compound	symmetry	case	method	remark	isotropic component of the ⁹¹Zr hyperfine tensor [MHz]
ZrHfO₄	#7	Sr dopant on a Hf site neighboring an O vacancy defect, polar orthorhombic phase, Hf and Zr in alternate (001) planes, charge -1, spin 1/2, on the O site with 2 Hf and 1 Zr at a mean 2.11 Å, about C1 symmetry, nucleus: Zr with 6 O at 2.03 to 2.24 Å, with the most spin	DD-PBE0 on HSE06 geometries	the isotropic part is numerically unsure by about 3 MHz; the isotropic part lacks core polarization	-102
baddeleyite (ZrO₂)	-	Bi dopant on a Zr site, charge 0, spin 1/2, about C1 symmetry, nucleus: Zr with 7 O at 2.05 to 2.28 Å, 3.95 Å from the atom with the most spin	r2SCAN on HSE06 geometries	this charge is never the stable one; the isotropic part is numerically unsure by about 3 MHz; the isotropic part lacks core polarization; in a test radical the isotropic part was over 25% off the all-electron value	-3.42
baddeleyite-type HfO₂	-	Zr dopant on a Hf site neighboring interstitial N, charge 0, spin 1/2, about C1 symmetry, nucleus: Zr with 7 O at 2.05 to 2.32 Å and 1 N at 2.73 Å, part of the defect, 2.73 Å from the atom with the most spin	DD-PBE0 on HSE06 geometries	this charge is never the stable one; the isotropic part is numerically unsure by about 3 MHz; the isotropic part lacks core polarization	6.24